Calculated properties

[MACE-MPA-0 (machine-learned potential)] MnRhCoSi (space group F-43m), -2% biaxial strain in the (001) plane: volume per atom = 12.3 Å³/atom
[TASK] ScGe₂SbTe₅ (space group P3m1), at 1 gigapascals: average electron effective mass = 0.12 m₀
[AM05] Bi₂S₂Te (space group I4/mmm) (remark: doubtful: it includes the strain energy of another functional's geometry): heat of formation = -0.10 eV per atom
[HSE06] HfPd₂In (space group P4/mmm): lowest q = 0 optical phonon frequency ν_opt (minus sign if imaginary) = 83.09 cm-1
[PBEsol] CuNbMo₁₄ (space group Cmmm), at 2 gigapascals: volume per atom = 15.2 Å³/atom
[PBEsol] Ni₂PdAgIn₂ (space group Amm2): volume per atom = 17.5 Å³/atom
[SevenNet-l3i5 (machine-learned potential)] Pb2STe (space group R-3m): Debye temperature derived from elastic moduli = 176.6 K
[r2SCAN+rVV10] Al₈Pb (space group I4/mmm): volume per atom = 17.8 Å³/atom